First-principles data

Crystal & Space group & Case & Method & Result \\
\hline
LiNi3Sn2 & Pnnm & (001) surface, no spin & r²SCAN & WF 4.34 eV \\
discandium carbide & P$\bar{3}$m1 & spin polarization neglected & r²SCAN & crystal density 3.13 g/cm^3; total density of states (TDOS) at E$_F$ 0.814 per eV per atom \\
YZrRe2Os2 & Cmc21 & (010) surface & r²SCAN & γ$_{surf}$ 2.54 J/m2 \\
Ge$_3$O$_8$Si & Cmmm & $\mathrm{Cu_{i}}$ & the study of a defect (r2SCAN, against HSE06's band edges) & defect formation enthalpy at mid-gap E$_F$ under the growth conditions most favourable to the defect 4.37 eV; Cu_i formation energy (E$_F$ at midgap, elemental Cu reference) 4.37 eV \\